DFT results

Ru(0001) (clean surface), tricarbonyl(trimethylenemethane)ruthenium adsorbed on a full inhibitor layer of (tert-butyl)(dimethylamino)dimethylsilane (bound by SiMe2(tBu)(NMe2) → SiC8H20N* + ½ H2; 1.9 per nm²), less one molecule per cell,, slab cell with a surface area of 1.57 nm² by transition-state theory on optB88-vdW//r2SCAN+rVV10 (remark: not checked against measurements; with estimated vibrations) => Arrhenius activation energy for molecular desorption (250 °C) 2.56 eV, 150 °C rate constant for desorption as the intact molecule, as log10(k/s⁻¹) -12.4, 250 °C rate constant for desorption as the intact molecule, as log10(k/s⁻¹) -6.5, 350 °C rate constant for desorption as the intact molecule, as log10(k/s⁻¹) -2.6
TiN(100) (clean surface), (1,3-cyclohexadiene)(p-cymene)ruthenium adsorbed on a full inhibitor layer of acetic acid (bound by AcOH → C2H3O2* + ½ H2; 5.6 per nm²), less one molecule per cell,, slab cell with a surface area of 1.78 nm² by transition-state theory on optB88-vdW//r2SCAN+rVV10 (remark: not checked against measurements; with estimated vibrations) => Arrhenius activation energy for molecular desorption (250 °C) 1.15 eV, 150 °C rate constant for desorption as the intact molecule, as log10(k/s⁻¹) 5.2, 250 °C rate constant for desorption as the intact molecule, as log10(k/s⁻¹) 7.8, 350 °C rate constant for desorption as the intact molecule, as log10(k/s⁻¹) 9.6